Calculated properties

wolframite-type magnesium molybdate / PET-MAD-S 1.6 (machine-learned potential) (remark: without LO-TO splitting) / highest zone-center phonon frequency: 873 cm⁻¹
Zr3Ni2Si4 (space group C2/m) / DFT-PBEsol (remark: without LO-TO splitting) / highest zone-center phonon frequency: 455 cm⁻¹
Rb2Cu2ZrS4 (space group C2/m) / SevenNet-l3i5 (machine-learned potential) (remark: without LO-TO splitting) / highest zone-center phonon frequency: 306 cm⁻¹
Hf6AuAs2 (space group P-62m) / DFT-PBEsol (remark: without LO-TO splitting) / highest zone-center phonon frequency: 213 cm⁻¹
HfFe2Ge (space group Fm-3m) / DFT-PBEsol (remark: without LO-TO splitting) / highest zone-center phonon frequency: 275 cm⁻¹
CaCuBi (space group Pnma) / SevenNet-0 (machine-learned potential) (remark: without LO-TO splitting) / highest zone-center phonon frequency: 146 cm⁻¹
YRh2Zn2 (space group P4/mbm) / MACE-MPA-0 (machine-learned potential) (remark: without LO-TO splitting) / highest zone-center phonon frequency: 241 cm⁻¹
MgCd4O5 (space group I-4) / DFT-PBEsol (remark: without LO-TO splitting) / highest zone-center phonon frequency: 512 cm⁻¹